Simulation summary

formula; case; functional; remark; change in spin moment of the ferromagnetic slab upon adsorption [μB per molecule]
pristine (0001) facet of Co; ordered monolayer of the phosphonic acid C4H11O3P (R-PO(OH)2 → RPO3H* + ½ H2, R = butyl), 4.76 molecules per nm², 1 per cell; rev-vdW-DF2; "not checked against measurements; uncertain by about 0.2 μB"; 0.0